| Formula | Space group | System | Functional | Remark | Result |
|---|---|---|---|---|---|
| Cr2Ag2SbS6(010) | C2/m | 5.4 Å thick film | TM | - | largest spin moment on one atom 2.725 μB |
| InGaSe2 | P3m1 | 2D form, N = 3 layers | rev-vdW-DF2 | doubtful | ionization energy 5.52 eV |
| YAgS2 | P212121 | I substituting for S (I_S) (site 2 of 2), sublattice concentration 1/16 | DFT-PBEsol | - | substitution energy 1.43 eV |
| In2GaAlAs4 | Pm | P substituting for As (P_As) (next to 1 Ga and 3 In), sublattice concentration 1/16 | DFT (r2SCAN) | - | substitution energy -0.09 eV |